Pt3Ni5GeSi3 in Pm, neutral Pt vacancy (VPt) (10-fold site), 24-site supercell, all Δμ = 0 relative to the elemental phases by r2SCAN+SOC (remark: doubtful: it includes the strain energy of another functional's geometry) -> E_form 1.3 eV
YSc4In3N8 in P2/m, neutral In vacancy (VIn) (site 2 of 2), 32-site supercell, all Δμ = 0 relative to the elemental phases by LDA (remark: doubtful: it includes the strain energy of another functional's geometry) -> E_form 5.3 eV
NaLiTa2S4 in P-3m1, neutral Ta-on-Na antisite defect (TaNa), 72-site supercell, all Δμ = 0 relative to the elemental phases by r²SCAN -> E_form 4.6 eV
Sn3GeSi12 in Cm, neutral Sn vacancy (VSn) (next to 3 Si and 1 Sn), 32-site supercell, all Δμ = 0 relative to the elemental phases by PBEsol (remark: doubtful: it relaxed to a cell whose proportions differ from the given one's by over 8%) -> E_form 0.4 eV
Ba2Ag3In6 in P31m, neutral In-on-Ba antisite defect (InBa), 33-site supercell, all Δμ = 0 relative to the elemental phases by PBEsol -> E_form 2.3 eV
InGa2AlAs4 in C2/m, neutral In vacancy, 32-atom cell, from the pure elements by PBEsol -> E_form 1.0 eV
MgCu2Zn10 in P-1, neutral Mg-on-Cu antisite defect (MgCu), 26-site supercell, all Δμ = 0 relative to the elemental phases by PBEsol -> E_form 0.7 eV
GeSi4O10 in F222, neutral Si vacancy (VSi), 30-site supercell, all Δμ = 0 relative to the elemental phases by HSE06 (remark: doubtful: two programs disagree under PBEsol) -> E_form 14.0 eV